cubic Pb2C in Fm-3m, no. 225 | r2SCAN | ρ_calc 10.05 g/cc | avg. NN distance rNN 2.839 Å | unit-cell parameter a 6.557 Å | average distance from the Pb site to its 4 nearest neighbors 2.839 Å
NiAl2Se4 in C2/m | r2SCAN (remark: not the ground state; doubtful) | ρ_calc 5.321 g/cc | avg. NN distance rNN 2.482 Å | unit-cell parameter a 13.06 Å | cell length b 3.714 Å | c-axis lattice parameter 6.247 Å | conventional-cell β 118.0 deg
tetragonal W2NbAl5 in I4/mmm, no. 139 | r2SCAN | ρ_calc 7.981 g/cc | avg. NN distance rNN 2.724 Å | unit-cell parameter a 3.853 Å | c-axis lattice parameter 16.70 Å | average distance from the W site to its 12 nearest neighbors 2.786 Å
cubic Ru7Co in Fm-3m, no. 225 | r2SCAN | ρ_calc 12.08 g/cc | avg. NN distance rNN 2.651 Å | unit-cell parameter a 7.497 Å | average distance from the Ru site to its 12 nearest neighbors 2.651 Å
orthorhombic InGa3P2Sb2 in Cmm2, no. 35 | r2SCAN | ρ_calc 5.077 g/cc | avg. NN distance rNN 2.497 Å | unit-cell parameter a 8.311 Å | cell length b 8.365 Å | c-axis lattice parameter 5.923 Å | average distance from the Ga site to its 4 nearest neighbors 2.530 Å
Na2TaVS4 in P-62m | HSE06 | ρ_calc 5.005 g/cc | avg. NN distance rNN 2.505 Å | unit-cell parameter a 5.757 Å | c-axis lattice parameter 14.09 Å
monoclinic Y4PAsSb2 in P2/m, no. 10 | r2SCAN | ρ_calc 5.479 g/cc | avg. NN distance rNN 2.944 Å | unit-cell parameter a 7.288 Å | cell length b 4.206 Å | c-axis lattice parameter 7.382 Å | conventional-cell β 109.2 deg
trigonal RbPtO6I in P312, no. 149 | PBEsol | ρ_calc 5.619 g/cc | avg. NN distance rNN 2.041 Å | unit-cell parameter a 5.201 Å | c-axis lattice parameter 6.351 Å | average distance from the Rb site to its 6 nearest neighbors 2.845 Å